Pb substituting for Al at the Σ7 (321)[-111] symmetric tilt grain boundary in fcc Al, one Pb atom per 0.30 nm² of boundary, pulled along its normal at 0 K with the lateral lattice held, 52-site bicrystal 4.9 Å across at its narrowest with boundaries 14 Å apart, strain counted from the clean bicrystal's length by r²SCAN → Al–Al distance across the most strained bond at 0% strain 3.09 Å, max. cavity radius r_max (to nearest nucleus, ε = 0%) 2.2 Å
HfO2 (Pca21), N on O's site next to Ti on Hf's site, charge 0, spin 1/2, on the O site with 3 Hf at a mean 2.10 Å, about C1 symmetry, nucleus: N with 1 Ti at 1.94 Å and 2 Hf at 2.26 Å, part of the defect and with the most spin by r2SCAN on HSE06 geometries (remark: this charge is never the stable one; the electron may be partly the host's own; in a test radical the isotropic part was over 25% off the all-electron value) → ¹⁴N Fermi contact hyperfine constant 45.1 MHz, ¹⁴N dipolar HFCC A_dip (A∥ = A_iso + 2A_dip) 36.8 MHz
gaseous GeMe2(NiPr2), name: (diisopropylamido)dimethylgermanium by ωB97M-V//ωB97X-D3(BJ) (remark: not checked against measurements) → EA_ad 1.40 eV
bare Ir(111) surface, band of the antisymmetric Ru-C stretch of CH bonded to two C and Ru (mixed with the skeletal bend at CH bonded to two C and Ru; the higher in wavenumber of 2 such; 3 modes per cell) at the reacting site after the step Ru(EtCp)2 → C14H17Ru* + H* (Ru(EtCp)2 dissociates at a C-H bond of an ethyl's CH3), slab model with a cell area of 1.0 nm² by PBEsol (remark: not checked against measurements; the product may have lower forms) → infrared intensity per cell for polarization perpendicular to the surface 9.8 km/mol
amorphous oxide of In and Ga in the atomic ratio 2:1, O atom (bonded to 1 In and 2 Ga; to 2 In and 2 Ga without the defect; 3.16 Å from the defect) at two interstitial H from a split H2 (charge 0; as one H on metal and a hydroxyl; the metals nearest to either H are In at 1.7 Å, Ga at 2.5 Å, In at 2.7 Å, In at 2.8 Å and In at 3.0 Å) by r²SCAN (remark: such values missed their lab check; a learned potential made the glass) → NQCC C_Q for ¹⁷O 5.13 MHz, quadrupolar asymmetry parameter η_Q 0.69
B- and P-doped silica glass with B:P:Si = 3:2:14 (simulated as Si28B6P4O75), reaction Si-O + H2S → Si-SH + H-O of one molecule with one Si-O bond, cleavage of one 1.66 Å bond chosen for a low-lying transition state, between an attacked Si bonded to 4 O and a leaving O bonded to 1 P and 1 Si with a bond angle of 123° by PBE0-D3(BJ) on r2SCAN+rVV10 geometries (remark: barely checked against measurements; the glass is a bond-switching model; other bonds change too; probably about 0.2 eV too low, to judge by coupled cluster on molecules) → activation energy E_a from the lowest-energy pre-reaction state at the bond 1.25 eV
α-cristobalite SiO2(101) with 4.9 single silanols per nm², C atom (in C10H28GeO2SbSi2; bonded to 3 H and C; one of 2 alike) of the adsorbed product of the step O-Ge(OEt)3* + Sb(SiMe3)3 → O-Ge(OEt)2(Sb(SiMe3)2)* + SiMe3(OEt) (earlier: Ge(OEt)4 binds at O-H and loses OEt as EtOH), coverage 0.61 per nm² by r2SCAN+rVV10 (remark: the product may have lower forms) → carbon–hydrogen bond length 1.09 Å, carbon–carbon bond length 1.51 Å, height along the surface normal, measured from the adsorbate-free slab's topmost heavy atom 1.8 Å
a Si dangling bond (backed by one Ge, one O and one Si) near the interface of HfO2/SiO2 on Si0.75Ge0.25(001) strained to Si, 0.6 Å into the Si0.75Ge0.25 from interface 1, the upper (001) face of Si0.75Ge0.25 against SiO2, total charge 0, reaction: Si• + H2O → Si-OH + H by r²SCAN (remark: one path at one site in one model; the released atom ends up bonded, not free; an end point may not be fully relaxed; the path dips below its start; the products have a lower arrangement; only H's modes are counted; not checked against measurements) → change in forward barrier height due to zero-point energy, for hydrogen -0.219 eV, change in forward barrier height due to zero-point energy, deuterated -0.155 eV, ZPE(transition state) − ZPE(final state) for hydrogen -0.057 eV, ΔZPE of the reverse barrier with deuterium -0.041 eV, ΔE_ZPE (reaction, H) -0.162 eV, ZPE(final state) − ZPE(initial state), D isotope -0.114 eV